Relaxed structures from a DFT study of HBr adsorbed on bare Re(0001)

They can include metastable forms and reference structures, such as a clean host or a free molecule. Learned potentials proposed many of the starting structures, and made any amorphous part.

A slab (BrHRe64), relaxed in r2SCAN+rVV10 with the first 32 atoms held:
66
Lattice="11.0061 0 0 -5.503 9.5315 0 0 0 24" pbc="T T F"
Re 0 1.589 5
Re 2.752 1.589 5
Re 5.503 1.589 5
Re 8.255 1.589 5
Re -1.376 3.971 5
Re 1.376 3.971 5
Re 4.127 3.971 5
Re 6.879 3.971 5
Re -2.752 6.354 5
Re 0 6.354 5
Re 2.752 6.354 5
Re 5.503 6.354 5
Re -4.127 8.737 5
Re -1.376 8.737 5
Re 1.376 8.737 5
Re 4.127 8.737 5
Re 1.376 0.794 7.226
Re 4.127 0.794 7.226
Re 6.879 0.794 7.226
Re 9.63 0.794 7.226
Re 0 3.177 7.226
Re 2.752 3.177 7.226
Re 5.503 3.177 7.226
Re 8.255 3.177 7.226
Re -1.376 5.56 7.226
Re 1.376 5.56 7.226
Re 4.127 5.56 7.226
Re 6.879 5.56 7.226
Re -2.752 7.943 7.226
Re 0 7.943 7.226
Re 2.752 7.943 7.226
Re 5.503 7.943 7.226
Re -0.001 1.598 9.525
Re 2.752 1.589 9.517
Re 5.501 1.59 9.519
Re 8.25 1.588 9.515
Re -1.37 3.969 9.523
Re 1.367 3.969 9.528
Re 4.126 3.971 9.514
Re 6.875 3.971 9.513
Re -2.753 6.358 9.513
Re -0.001 6.359 9.514
Re 2.749 6.357 9.514
Re 5.5 6.356 9.519
Re -4.128 8.739 9.515
Re -1.378 8.738 9.519
Re 1.374 8.739 9.519
Re 4.123 8.737 9.514
Re 1.381 0.781 11.597
Re 4.131 0.793 11.605
Re 6.881 0.793 11.609
Re 9.627 0.779 11.595
Re 2.769 3.178 11.596
Re 5.505 3.177 11.611
Re 8.239 3.177 11.593
Re -1.384 5.57 11.593
Re 1.39 5.572 11.596
Re 4.131 5.561 11.609
Re 6.878 5.559 11.606
Re -2.75 7.942 11.609
Re 0.004 7.942 11.606
Re 2.752 7.943 11.615
Re 5.503 7.941 11.608
Re -0.006 3.175 11.66
Br 0.093 3.243 14.42
H -1.103 2.547 14.813

A slab (BrHRe64), relaxed in r2SCAN+rVV10 with the first 32 atoms held:
66
Lattice="11.0061 0 0 -5.503 9.5315 0 0 0 24" pbc="T T F"
Re 0 1.589 5
Re 2.752 1.589 5
Re 5.503 1.589 5
Re 8.255 1.589 5
Re -1.376 3.971 5
Re 1.376 3.971 5
Re 4.127 3.971 5
Re 6.879 3.971 5
Re -2.752 6.354 5
Re 0 6.354 5
Re 2.752 6.354 5
Re 5.503 6.354 5
Re -4.127 8.737 5
Re -1.376 8.737 5
Re 1.376 8.737 5
Re 4.127 8.737 5
Re 1.376 0.794 7.226
Re 4.127 0.794 7.226
Re 6.879 0.794 7.226
Re 9.63 0.794 7.226
Re 0 3.177 7.226
Re 2.752 3.177 7.226
Re 5.503 3.177 7.226
Re 8.255 3.177 7.226
Re -1.376 5.56 7.226
Re 1.376 5.56 7.226
Re 4.127 5.56 7.226
Re 6.879 5.56 7.226
Re -2.752 7.943 7.226
Re 0 7.943 7.226
Re 2.752 7.943 7.226
Re 5.503 7.943 7.226
Re 0.006 1.587 9.523
Re 2.742 1.587 9.529
Re 5.502 1.589 9.514
Re 8.251 1.589 9.513
Re -1.377 3.975 9.513
Re 1.375 3.977 9.515
Re 4.125 3.975 9.515
Re 6.876 3.974 9.519
Re -2.752 6.356 9.515
Re -0.002 6.356 9.518
Re 2.75 6.356 9.519
Re 5.499 6.355 9.514
Re -4.129 8.747 9.526
Re -1.375 8.738 9.517
Re 1.374 8.739 9.519
Re 4.123 8.737 9.515
Re 4.145 0.796 11.596
Re 6.88 0.795 11.611
Re 9.615 0.795 11.593
Re -0.008 3.188 11.594
Re 2.765 3.189 11.596
Re 5.506 3.179 11.609
Re 8.253 3.177 11.606
Re -1.375 5.56 11.609
Re 1.38 5.559 11.606
Re 4.127 5.561 11.615
Re 6.878 5.559 11.608
Re -2.746 7.931 11.596
Re 0.003 7.942 11.605
Re 2.753 7.942 11.61
Re 5.499 7.928 11.595
Re 1.369 0.793 11.661
Br 1.47 0.855 14.42
H 0.291 0.131 14.812

A slab (BrHRe64), relaxed in r2SCAN+rVV10 with the first 32 atoms held:
66
Lattice="11.0061 0 0 -5.503 9.5315 0 0 0 24" pbc="T T F"
Re 0 1.589 5
Re 2.752 1.589 5
Re 5.503 1.589 5
Re 8.255 1.589 5
Re -1.376 3.971 5
Re 1.376 3.971 5
Re 4.127 3.971 5
Re 6.879 3.971 5
Re -2.752 6.354 5
Re 0 6.354 5
Re 2.752 6.354 5
Re 5.503 6.354 5
Re -4.127 8.737 5
Re -1.376 8.737 5
Re 1.376 8.737 5
Re 4.127 8.737 5
Re 1.376 0.794 7.226
Re 4.127 0.794 7.226
Re 6.879 0.794 7.226
Re 9.63 0.794 7.226
Re 0 3.177 7.226
Re 2.752 3.177 7.226
Re 5.503 3.177 7.226
Re 8.255 3.177 7.226
Re -1.376 5.56 7.226
Re 1.376 5.56 7.226
Re 4.127 5.56 7.226
Re 6.879 5.56 7.226
Re -2.752 7.943 7.226
Re 0 7.943 7.226
Re 2.752 7.943 7.226
Re 5.503 7.943 7.226
Re -0.01 1.586 9.529
Re 2.75 1.589 9.514
Re 5.499 1.589 9.512
Re 8.259 1.586 9.523
Re -1.377 3.977 9.514
Re 1.373 3.975 9.514
Re 4.124 3.974 9.519
Re 6.877 3.975 9.513
Re -2.754 6.356 9.518
Re -0.002 6.356 9.519
Re 2.747 6.355 9.514
Re 5.502 6.356 9.514
Re -4.127 8.738 9.517
Re -1.378 8.739 9.519
Re 1.371 8.736 9.515
Re 4.125 8.747 9.525
Re 1.393 0.796 11.596
Re 4.128 0.794 11.61
Re 6.863 0.795 11.593
Re 0.014 3.189 11.595
Re 2.754 3.179 11.609
Re 5.501 3.177 11.606
Re 8.246 3.188 11.593
Re -1.372 5.559 11.606
Re 1.375 5.561 11.614
Re 4.126 5.559 11.608
Re 6.879 5.56 11.609
Re -2.749 7.942 11.605
Re 0.001 7.942 11.61
Re 2.747 7.928 11.595
Re 5.508 7.931 11.596
Re 9.623 0.793 11.661
Br 9.723 0.864 14.422
H 8.541 0.149 14.819

A slab (BrHRe64), relaxed in r2SCAN+rVV10 with the first 32 atoms held:
66
Lattice="11.0061 0 0 -5.503 9.5315 0 0 0 24" pbc="T T F"
Re 0 1.589 5
Re 2.752 1.589 5
Re 5.503 1.589 5
Re 8.255 1.589 5
Re -1.376 3.971 5
Re 1.376 3.971 5
Re 4.127 3.971 5
Re 6.879 3.971 5
Re -2.752 6.354 5
Re 0 6.354 5
Re 2.752 6.354 5
Re 5.503 6.354 5
Re -4.127 8.737 5
Re -1.376 8.737 5
Re 1.376 8.737 5
Re 4.127 8.737 5
Re 1.376 0.794 7.226
Re 4.127 0.794 7.226
Re 6.879 0.794 7.226
Re 9.63 0.794 7.226
Re 0 3.177 7.226
Re 2.752 3.177 7.226
Re 5.503 3.177 7.226
Re 8.255 3.177 7.226
Re -1.376 5.56 7.226
Re 1.376 5.56 7.226
Re 4.127 5.56 7.226
Re 6.879 5.56 7.226
Re -2.752 7.943 7.226
Re 0 7.943 7.226
Re 2.752 7.943 7.226
Re 5.503 7.943 7.226
Re 0 1.588 9.52
Re 5.494 1.589 9.524
Re 8.249 1.592 9.512
Re -1.38 3.975 9.52
Re 1.374 3.972 9.513
Re 4.125 3.975 9.513
Re 6.879 3.973 9.517
Re -2.756 6.357 9.519
Re -0.001 6.356 9.512
Re 2.752 6.358 9.517
Re 5.502 6.354 9.513
Re -4.13 8.738 9.519
Re 1.377 8.735 9.518
Re 4.123 8.739 9.516
Re 2.749 1.591 9.569
Re -1.378 8.744 9.552
Re 6.88 0.797 11.599
Re 9.632 0.792 11.597
Re -0.023 3.192 11.597
Re 2.75 3.227 11.631
Re 5.527 3.19 11.594
Re 8.25 3.168 11.613
Re -1.371 5.559 11.611
Re 1.375 5.559 11.591
Re 4.129 5.561 11.603
Re 6.873 5.564 11.611
Re -2.783 7.895 11.618
Re 0.041 7.92 11.611
Re 2.753 7.944 11.604
Re 5.507 7.943 11.594
Re 1.329 0.772 11.655
Re 4.163 0.816 11.671
H -1.352 8.711 12.659
Br 2.694 1.664 13.748

A slab (BrHRe64), relaxed in rev-vdW-DF2 with the first 32 atoms held:
66
Lattice="11.06 0 0 -5.53 9.5782 0 0 0 24.1176" pbc="T T F"
Re 0 1.597 5.024
Re 2.765 1.597 5.024
Re 5.53 1.597 5.024
Re 8.295 1.597 5.024
Re -1.383 3.99 5.024
Re 1.383 3.99 5.024
Re 4.147 3.99 5.024
Re 6.913 3.99 5.024
Re -2.766 6.385 5.024
Re 0 6.385 5.024
Re 2.766 6.385 5.024
Re 5.53 6.385 5.024
Re -4.147 8.78 5.024
Re -1.383 8.78 5.024
Re 1.383 8.78 5.024
Re 4.147 8.78 5.024
Re 1.383 0.798 7.261
Re 4.147 0.798 7.261
Re 6.913 0.798 7.261
Re 9.677 0.798 7.261
Re 0 3.193 7.261
Re 2.765 3.193 7.261
Re 5.53 3.193 7.261
Re 8.295 3.193 7.261
Re -1.383 5.587 7.261
Re 1.383 5.587 7.261
Re 4.147 5.587 7.261
Re 6.913 5.587 7.261
Re -2.766 7.982 7.261
Re 0 7.982 7.261
Re 2.765 7.982 7.261
Re 5.53 7.982 7.261
Re 0.006 1.592 9.565
Re 2.757 1.592 9.568
Re 5.529 1.596 9.559
Re 8.292 1.595 9.557
Re -1.383 3.993 9.557
Re 1.382 3.994 9.559
Re 4.146 3.994 9.558
Re 6.91 3.991 9.561
Re -2.765 6.386 9.558
Re -0.001 6.386 9.562
Re 2.763 6.385 9.562
Re 5.527 6.385 9.559
Re -4.149 8.788 9.572
Re -1.382 8.778 9.56
Re 1.382 8.78 9.562
Re 4.144 8.778 9.559
Re -0.006 3.204 11.65
Re 1.382 0.804 11.71
Re 4.163 0.799 11.652
Re 6.915 0.796 11.665
Re 9.665 0.799 11.65
Re 2.777 3.203 11.651
Re 5.532 3.193 11.663
Re 8.296 3.193 11.66
Re -1.381 5.585 11.666
Re 1.386 5.585 11.664
Re 4.148 5.586 11.669
Re 6.914 5.583 11.664
Re -2.756 7.964 11.652
Re 0.003 7.979 11.66
Re 2.769 7.978 11.662
Re 5.527 7.963 11.653
Br 1.38 0.62 14.473
H 1.392 2.001 14.934

A slab (BrHRe64), relaxed in vdW-DF2 with the first 32 atoms held:
66
Lattice="11.3362 0 0 -5.6681 9.8175 0 0 0 24.72" pbc="T T F"
Re 0 1.637 5.15
Re 2.835 1.637 5.15
Re 5.668 1.637 5.15
Re 8.503 1.637 5.15
Re -1.417 4.09 5.15
Re 1.417 4.09 5.15
Re 4.251 4.09 5.15
Re 7.085 4.09 5.15
Re -2.835 6.545 5.15
Re 0 6.545 5.15
Re 2.835 6.545 5.15
Re 5.668 6.545 5.15
Re -4.251 8.999 5.15
Re -1.417 8.999 5.15
Re 1.417 8.999 5.15
Re 4.251 8.999 5.15
Re 1.417 0.818 7.443
Re 4.251 0.818 7.443
Re 7.085 0.818 7.443
Re 9.919 0.818 7.443
Re 0 3.272 7.443
Re 2.835 3.272 7.443
Re 5.668 3.272 7.443
Re 8.503 3.272 7.443
Re -1.417 5.727 7.443
Re 1.417 5.727 7.443
Re 4.251 5.727 7.443
Re 7.085 5.727 7.443
Re -2.835 8.181 7.443
Re 0 8.181 7.443
Re 2.835 8.181 7.443
Re 5.668 8.181 7.443
Re 0.004 1.633 9.81
Re 2.827 1.634 9.812
Re 5.666 1.636 9.804
Re 8.5 1.636 9.803
Re -1.418 4.092 9.802
Re 1.416 4.093 9.803
Re 4.249 4.093 9.803
Re 7.083 4.091 9.806
Re -2.835 6.546 9.803
Re -0.002 6.546 9.806
Re 2.832 6.546 9.806
Re 5.666 6.546 9.803
Re -4.253 9.006 9.813
Re -1.417 8.999 9.804
Re 1.416 9 9.806
Re 4.248 8.999 9.803
Re 4.264 0.818 11.948
Re 9.91 0.818 11.946
Re -0.005 3.281 11.945
Re 2.843 3.28 11.946
Re -2.827 8.168 11.947
Re 5.667 8.167 11.947
Re 1.418 0.82 11.986
Re 7.087 0.816 11.956
Re 5.67 3.273 11.955
Re 8.504 3.272 11.954
Re -1.415 5.725 11.957
Re 1.42 5.725 11.956
Re 4.252 5.726 11.959
Re 7.087 5.724 11.956
Re 0.003 8.179 11.954
Re 2.837 8.178 11.954
Br 1.419 0.678 15.194
H 1.411 2.068 15.591

A slab (BrHRe64), relaxed in RPBE with the first 32 atoms held:
66
Lattice="11.1348 0 0 -5.5674 9.643 0 0 0 24.2808" pbc="T T F"
Re 0 1.608 5.059
Re 2.784 1.608 5.059
Re 5.567 1.608 5.059
Re 8.352 1.608 5.059
Re -1.392 4.018 5.059
Re 1.392 4.018 5.059
Re 4.175 4.018 5.059
Re 6.96 4.018 5.059
Re -2.784 6.428 5.059
Re 0 6.428 5.059
Re 2.784 6.428 5.059
Re 5.567 6.428 5.059
Re -4.175 8.839 5.059
Re -1.392 8.839 5.059
Re 1.392 8.839 5.059
Re 4.175 8.839 5.059
Re 1.392 0.803 7.311
Re 4.175 0.803 7.311
Re 6.96 0.803 7.311
Re 9.743 0.803 7.311
Re 0 3.214 7.311
Re 2.784 3.214 7.311
Re 5.567 3.214 7.311
Re 8.352 3.214 7.311
Re -1.392 5.625 7.311
Re 1.392 5.625 7.311
Re 4.175 5.625 7.311
Re 6.96 5.625 7.311
Re -2.784 8.036 7.311
Re 0 8.036 7.311
Re 2.784 8.036 7.311
Re 5.567 8.036 7.311
Re 0.005 1.603 9.635
Re 2.776 1.604 9.637
Re 5.566 1.607 9.624
Re 8.349 1.606 9.623
Re -1.393 4.019 9.622
Re 1.391 4.021 9.624
Re 4.174 4.02 9.623
Re 6.957 4.019 9.628
Re -2.785 6.43 9.624
Re -0.002 6.429 9.627
Re 2.782 6.429 9.627
Re 5.565 6.429 9.624
Re -4.177 8.847 9.639
Re -1.392 8.839 9.626
Re 1.391 8.84 9.627
Re 4.173 8.838 9.624
Re 4.189 0.804 11.73
Re 6.961 0.802 11.739
Re 9.732 0.804 11.728
Re -0.005 3.225 11.728
Re 2.793 3.223 11.728
Re 5.569 3.215 11.738
Re 8.352 3.214 11.737
Re -1.39 5.623 11.739
Re 1.394 5.624 11.739
Re 4.176 5.624 11.742
Re 6.96 5.622 11.739
Re -2.776 8.022 11.73
Re 0.002 8.033 11.736
Re 2.786 8.033 11.737
Re 5.565 8.021 11.729
Re 1.392 0.808 11.79
Br 1.389 0.638 14.788
H 1.423 2.005 15.25

A slab (BrHRe64), relaxed in rev-vdW-DF2 with the first 32 atoms held:
66
Lattice="11.06 0 0 -5.53 9.5782 0 0 0 24.1176" pbc="T T F"
Re 0 1.597 5.024
Re 2.765 1.597 5.024
Re 5.53 1.597 5.024
Re 8.295 1.597 5.024
Re -1.383 3.99 5.024
Re 1.383 3.99 5.024
Re 4.147 3.99 5.024
Re 6.913 3.99 5.024
Re -2.766 6.385 5.024
Re 0 6.385 5.024
Re 2.766 6.385 5.024
Re 5.53 6.385 5.024
Re -4.147 8.78 5.024
Re -1.383 8.78 5.024
Re 1.383 8.78 5.024
Re 4.147 8.78 5.024
Re 1.383 0.798 7.261
Re 4.147 0.798 7.261
Re 6.913 0.798 7.261
Re 9.677 0.798 7.261
Re 0 3.193 7.261
Re 2.765 3.193 7.261
Re 5.53 3.193 7.261
Re 8.295 3.193 7.261
Re -1.383 5.587 7.261
Re 1.383 5.587 7.261
Re 4.147 5.587 7.261
Re 6.913 5.587 7.261
Re -2.766 7.982 7.261
Re 0 7.982 7.261
Re 2.765 7.982 7.261
Re 5.53 7.982 7.261
Re 0.002 1.595 9.606
Re 2.763 1.593 9.56
Re 5.533 1.601 9.577
Re 8.293 1.597 9.583
Re -1.379 3.991 9.554
Re 1.379 3.992 9.559
Re 4.146 3.994 9.557
Re 6.91 3.988 9.584
Re -2.767 6.386 9.554
Re 0.001 6.389 9.562
Re 2.765 6.386 9.557
Re 5.531 6.386 9.559
Re -4.146 8.782 9.563
Re -1.382 8.779 9.559
Re 1.379 8.778 9.555
Re 4.149 8.784 9.558
Re 4.144 0.794 11.648
Re 2.793 3.202 11.65
Re -1.38 5.582 11.649
Re 1.43 0.772 11.696
Re 6.917 0.762 11.682
Re 9.647 0.764 11.691
Re 0 3.238 11.695
Re 5.497 3.202 11.699
Re 8.3 3.223 11.681
Re 1.389 5.586 11.658
Re 4.146 5.59 11.667
Re 6.923 5.599 11.662
Re -2.76 7.98 11.653
Re 0.002 7.983 11.662
Re 2.768 7.984 11.652
Re 5.53 7.953 11.653
H 6.905 2.393 12.714
Br 0.002 1.603 13.791

A slab (BrHRe64), relaxed in vdW-DF2 with the first 32 atoms held:
66
Lattice="11.3362 0 0 -5.6681 9.8175 0 0 0 24.72" pbc="T T F"
Re 0 1.637 5.15
Re 2.835 1.637 5.15
Re 5.668 1.637 5.15
Re 8.503 1.637 5.15
Re -1.417 4.09 5.15
Re 1.417 4.09 5.15
Re 4.251 4.09 5.15
Re 7.085 4.09 5.15
Re -2.835 6.545 5.15
Re 0 6.545 5.15
Re 2.835 6.545 5.15
Re 5.668 6.545 5.15
Re -4.251 8.999 5.15
Re -1.417 8.999 5.15
Re 1.417 8.999 5.15
Re 4.251 8.999 5.15
Re 1.417 0.818 7.443
Re 4.251 0.818 7.443
Re 7.085 0.818 7.443
Re 9.919 0.818 7.443
Re 0 3.272 7.443
Re 2.835 3.272 7.443
Re 5.668 3.272 7.443
Re 8.503 3.272 7.443
Re -1.417 5.727 7.443
Re 1.417 5.727 7.443
Re 4.251 5.727 7.443
Re 7.085 5.727 7.443
Re -2.835 8.181 7.443
Re 0 8.181 7.443
Re 2.835 8.181 7.443
Re 5.668 8.181 7.443
Re 2.831 1.632 9.804
Re 5.671 1.641 9.822
Re 8.502 1.635 9.832
Re -1.413 4.09 9.799
Re 1.411 4.092 9.804
Re 4.25 4.093 9.799
Re 7.083 4.088 9.83
Re -2.836 6.546 9.795
Re 0.001 6.549 9.806
Re 2.834 6.545 9.799
Re 5.669 6.546 9.801
Re -4.249 9.003 9.809
Re -1.417 8.998 9.802
Re 1.413 8.998 9.799
Re 4.251 9.005 9.802
Re 0.002 1.635 9.851
Re 4.246 0.814 11.938
Re 2.865 3.283 11.939
Re -1.415 5.721 11.938
Re 1.425 5.726 11.95
Re 5.667 8.148 11.944
Re -2.828 8.179 11.944
Re 2.837 8.184 11.941
Re 1.465 0.794 11.99
Re 7.09 0.773 11.978
Re 9.892 0.783 11.981
Re -0.001 3.316 11.987
Re 5.625 3.286 11.995
Re 8.512 3.31 11.975
Re 4.25 5.731 11.957
Re 7.098 5.741 11.952
Re 0.001 8.183 11.953
H 7.073 2.454 12.98
Br 0.004 1.646 14.235

A slab (BrHRe64), relaxed in RPBE with the first 32 atoms held:
66
Lattice="11.1348 0 0 -5.5674 9.643 0 0 0 24.2808" pbc="T T F"
Re 0 1.608 5.059
Re 2.784 1.608 5.059
Re 5.567 1.608 5.059
Re 8.352 1.608 5.059
Re -1.392 4.018 5.059
Re 1.392 4.018 5.059
Re 4.175 4.018 5.059
Re 6.96 4.018 5.059
Re -2.784 6.428 5.059
Re 0 6.428 5.059
Re 2.784 6.428 5.059
Re 5.567 6.428 5.059
Re -4.175 8.839 5.059
Re -1.392 8.839 5.059
Re 1.392 8.839 5.059
Re 4.175 8.839 5.059
Re 1.392 0.803 7.311
Re 4.175 0.803 7.311
Re 6.96 0.803 7.311
Re 9.743 0.803 7.311
Re 0 3.214 7.311
Re 2.784 3.214 7.311
Re 5.567 3.214 7.311
Re 8.352 3.214 7.311
Re -1.392 5.625 7.311
Re 1.392 5.625 7.311
Re 4.175 5.625 7.311
Re 6.96 5.625 7.311
Re -2.784 8.036 7.311
Re 0 8.036 7.311
Re 2.784 8.036 7.311
Re 5.567 8.036 7.311
Re 2.781 1.604 9.626
Re 5.57 1.611 9.642
Re 8.35 1.608 9.65
Re -1.388 4.018 9.621
Re 1.387 4.019 9.626
Re 4.174 4.021 9.622
Re 6.957 4.015 9.648
Re -2.786 6.429 9.619
Re 0.001 6.432 9.627
Re 2.785 6.429 9.622
Re 5.569 6.429 9.623
Re -4.175 8.842 9.63
Re -1.392 8.839 9.624
Re 1.388 8.838 9.622
Re 4.177 8.844 9.625
Re 0.002 1.606 9.673
Re 4.17 0.799 11.722
Re 2.812 3.224 11.725
Re -1.39 5.619 11.723
Re 1.397 5.624 11.732
Re 4.175 5.628 11.74
Re 6.969 5.637 11.736
Re -2.779 8.035 11.727
Re 0.002 8.037 11.736
Re 2.786 8.039 11.726
Re 5.567 8.008 11.728
Re 1.435 0.781 11.775
Re 6.964 0.77 11.758
Re 9.717 0.772 11.771
Re 5.536 3.223 11.774
Re 8.355 3.244 11.758
Re -0.001 3.254 11.776
H 6.95 2.41 12.786
Br 0.006 1.613 13.912
